DFT-r2SCAN run on Ca4PBiBr2 (space group P2/m) finished: mean atomic volume = 30.1 Å³/atom
MS2 run on antiperovskite La3AlC finished: mean atomic volume = 27.8 Å³/atom
mBJ run on BeCdSi2As4 (space group I-4) finished: reciprocal of the direction-averaged inverse hole effective mass = 0.274 m₀
DSH run on LiAgPb2I6 (space group R3), 4 GPa finished: calculated band gap = 3.46 eV
r2SCAN+D3(BJ) run on ScSbSe3 (space group P21/m) finished: lowest zone-center optical phonon frequency (negative if imaginary) = 52.05 cm-1
DFT-r2SCAN run on NaAlAsH (space group P63mc), 12 GPa finished: calculated direct band gap = 3.317 eV
DFT-HSE06 run on Sr3YO (space group Pm-3m) finished: mean atomic volume = 32.7 Å³/atom
DFT (LDA) run on SnHfS2Se2 (space group C2) finished: calculated band gap = 0.26 eV
DFT-PBEsol run on MgCaRh2Ge2 (space group P4mm) finished: bulk resistivity at room temperature = 37.6 μΩ cm
rVV10 run on InSbSe3 (space group P21/m) finished: mean atomic volume = 27.7 Å³/atom
HSEsol run on MgY3N (space group Pm-3m) finished: ν_H = 0.231, longitudinal wave velocity of the polycrystalline aggregate = 5.722 km/s, polycrystalline transverse sound velocity = 3.383 km/s, elastic-constant Debye temperature T_D = 394.2 K
DFT-PBEsol run on Pt2Cu3Al3 (space group P-62m), lattice parameters set to Ni2Cu3Al3 values finished: bulk resistivity at room temperature = 9.7 μΩ cm
SCAN+rVV10 run on ZnGa2Se2S2 (space group C2) (remark: doubtful: it includes the strain energy of another functional's geometry) finished: mixing enthalpy with respect to I-42m ZnGa2Se4 and I-42m ZnGa2S4 = 5.217 meV/atom
HISS+SOC run on HfPdAgAl (space group F-43m), at 20 GPa finished: DOS within ~0.2 eV of E_F = 0.254 states/eV per atom, mean Fermi velocity ⟨v_F⟩ = 6.839 10⁵ m/s
r2SCAN+SOC run on W2IrPt (space group P4/mmm) finished: DOS within ~0.2 eV of E_F = 0.528 states/eV per atom, mean Fermi velocity ⟨v_F⟩ = 4.859 10⁵ m/s, total-energy difference E − E_Pmm2 = 42.55 meV/atom
r2SCAN+D4 run on Ba4P2ClBr (space group P2/m) (remark: without LO-TO splitting) finished: highest phonon wavenumber at q = 0 (without LO–TO splitting) = 237 cm-1
DFT-HSE06 run on NbTaAl6 (space group P4/mmm) finished: calculated band gap = 0.00 eV
MS1 run on rutile GeO2, [001]–[110] shear strain: +2.25% finished: strain energy = 1.484 meV/atom, τ_shear = 2.377 GPa
DFT-HSE06 run on WMo2Cr (space group F-43m), (001) biaxial strain, ε_∥ = -2.25%, ε_⊥ = 0 finished: strain energy = 33.21 meV/atom, mean biaxial stress (tension positive) = -17.69 GPa
DFT-PBEsol run on AgLaO2 (space group P63/mmc) finished: mean atomic volume = 15.5 Å³/atom
MS-PBEl run on BaAg2GaGe (space group I-4m2) finished: DOS within ~0.2 eV of E_F = 0.511 states/eV per atom
DFT-PBEsol run on PtCu6Zn (space group P4/mmm) finished: enthalpy of formation = -0.11 eV atom⁻¹
DFT-HSE06 run on La2CrMoO8 (space group C2), uniaxial [001] strain of +3% finished: net magnetic moment μ = 0.17 μB/atom
DFT-PBEsol run on CaIn2TiO6 (space group R3) (remark: without LO-TO splitting) finished: highest phonon wavenumber at q = 0 (without LO–TO splitting) = 631 cm-1
HSEsol run on VZn3 (space group Pm-3m) finished: DOS within ~0.2 eV of E_F = 0.391 states/eV per atom, mean Fermi velocity ⟨v_F⟩ = 4.620 10⁵ m/s
MACE-MPA-0 (machine-learned potential) run on GdIr2Ga2 (space group I4/mmm) (remark: without LO-TO splitting) finished: highest phonon wavenumber at q = 0 (without LO–TO splitting) = 247 cm-1
DFT-r2SCAN run on Cd4SnTe5 (space group R3m), lattice parameters set to Cd4ZnTe5 values finished: lowest zone-center optical phonon frequency (negative if imaginary) = -28.06 cm-1
DFT-PBEsol run on NaLiCdO2 (space group C2/m), biaxially strained by +0.75% in the (001) plane finished: strain energy = 0.544 meV/atom, mean biaxial stress (tension positive) = 0.882 GPa
PET-MAD-S 1.6 (machine-learned potential) run on Ti2ZnIn (space group P4/mmm) finished: enthalpy of formation = -0.24 eV atom⁻¹
r2SCAN+rVV10 run on Rh2NiAl3 (space group P4/mmm) finished: mean atomic volume = 12.7 Å³/atom
DFT-HSE06 run on BaSr5SSe3Te2 (space group Cm), -1.6% uniaxial strain along [100] (remark: without LO-TO splitting) finished: highest phonon wavenumber at q = 0 (without LO–TO splitting) = 190 cm-1
BEEF-vdW run on Zr3Ti2Zn (space group P4/mmm) (remark: without LO-TO splitting) finished: highest phonon wavenumber at q = 0 (without LO–TO splitting) = 220 cm-1